DFT results

According to HSE06 hybrid DFT, carbon replacing oxygen in monoclinic zirconium dioxide (P2₁/c, no. 14) (in its lowest form at each charge) (remark: the supercell may bias an open shell's anisotropy; not checked against measurements) has a biaxial strain coefficient of the formation energy ((001) plane, tensile strain positive) in charge state +3, Fermi energy at the valence-band maximum of -17 meV/% and a first derivative of the defect formation energy with respect to tensile strain, [100] uniaxial stress, q = +3, Fermi level pinned at the top of the valence band of 58 meV/%.
At the r²SCAN molecular dynamics level, the recoil ejection of Cl from the surface of initially bare monoclinic HfO2(-111), then modified (O replaced by 2 Cl: 0.8 per nm²) (kick along the outward normal to the Cl atom, which has 2 Cl-Hf bonds to the surface and lies 0.20 Å below the highest atom, 1.31 nm² cell at 0 K) (remark: not checked against measurements; the fragment may still share charge with the slab where its flight was stopped; from the kinematics of one elastic head-on hit from behind, so not a sputtering threshold) shows a lowest helium ion kinetic energy that can impart the threshold recoil of 17.5 eV, a lowest neon ion kinetic energy that can impart the threshold recoil of 6.92 eV, a lowest argon ion kinetic energy that can impart the threshold recoil of 6.42 eV, a lowest krypton ion kinetic energy that can impart the threshold recoil of 7.66 eV, a lowest xenon ion kinetic energy that can impart the threshold recoil of 9.56 eV and a minimum electron kinetic energy needed to reach the recoil threshold of 94.6 keV.